Q: What does LMBJ give for Zr3SnO8 (P-43m, No. 215)?
A: The calculated widest gap near the Fermi level is 5.381 eV and the calculated gap between filled and empty levels is 5.381 eV.

Q: What does PBEsol give for B substituting for C (next to 4 W) in W2TiSiC4 (P3m1) (1 in 16) (remark: doubtful: the average over energy may be far from the value at the Fermi level itself, and can even change the other way)?
A: The density of states within about 0.4 eV of the Fermi level is 0.392 states/eV per atom.

Task: estimate the PBEsol result for the (0 1 0) surface of NbRu2NiAl2 (Amm2, No. 38) (d_slab = 4.2 Å).
Answer: density of states within about 0.2 eV of the Fermi level 0.710 states/eV per atom

Task: estimate the MGGAC result for the (11-20) surface of CsYSnCl6 (P312, No. 149) (d_slab = 14.3 Å).
Answer: electron affinity 2.4 eV

Task: estimate the r2SCAN result for the (1 0 0) surface of Ti2Si (I4/mcm, No. 140) (d_slab = 12.2 Å).
Answer: density of states within about 0.2 eV of the Fermi level 0.729 states/eV per atom

Task: estimate the PBEsol result for Fe9Al2Ga (P-3m1, No. 164).
Answer: volume 12 Å³/atom

Task: estimate the PBEsol result for the (1 0 0) surface of HfNbN2 (Pbcm, No. 57) (d_slab = 12.2 Å).
Answer: surface energy 2.7 J/m2

Q: What does HSE06 give for Ru2CoNi2Al5 (P4mm, No. 99) (remark: doubtful: it includes the strain energy of another functional's geometry)?
A: The energy of formation is -0.8 eV/atom.

Task: estimate the MACE-MPA-0 (machine-learned potential) result for La2YNi (Pnma, No. 62).
Answer: bulk modulus 35 GPa

Q: What does r2SCAN give for Pt5PdCo4Ni2 (Imm2, No. 44)?
A: The net moment is 1.0 μB/atom.

Task: estimate the HSE06 result for the (001) surface of KNaZnO2 (C2/c) (8.9 Å film).
Answer: surface energy 0.5 J/m2

Task: estimate the SevenNet-0 (machine-learned potential) result for NbRhCoGa (I-4m2, No. 119) (remark: doubtful: it relaxed to a cell whose proportions differ from the given one's by over 8%).
Answer: energy of formation -0.4 eV/atom

Q: What does r2SCAN give for the (1 1 1) surface of L1₂-ordered Pd3Ag (d_slab = 4.5 Å) (remark: doubtful)?
A: The density of states within about 0.2 eV of the Fermi level is 1.343 states/eV per atom.

Task: estimate the sX-LDA result for substitutional Bi on the Sn site in a sheet of HfSn2S6 (on 1 of 8 sublattice sites).
Answer: electron affinity 7.1 eV

Q: What does PBEsol give for the (10-10) surface of Mn5Rh (P-62m, No. 189) (d_slab = 15.1 Å) (remark: doubtful: the cells may be in different spin or electronic states, so their differences needn't come from the stated change)?
A: The work function is 4.4 eV.

Task: estimate the r²SCAN+D3(BJ) result for the (100) surface of LaIr2GaGe (P4/nmm) (6.3 Å film) (remark: doubtful: it includes the strain energy of another functional's geometry).
Answer: surface energy 1.7 J/m2